First-principles data

Compound	Symmetry	Method	Result
Li2MoO3(TeO3)	#14	DFT-r2SCAN	Li RMS displacement per axis at 0 K 0.089 Å; Mo RMS displacement per axis at 0 K 0.035 Å; Te RMS displacement per axis at 0 K 0.034 Å; O RMS displacement per axis at 0 K 0.061 Å
Rb3Se2S	#189	r2SCAN+rVV10	Rb RMS displacement per axis at 0 K 0.055 Å; Se RMS displacement per axis at 0 K 0.054 Å; S RMS displacement per axis at 0 K 0.066 Å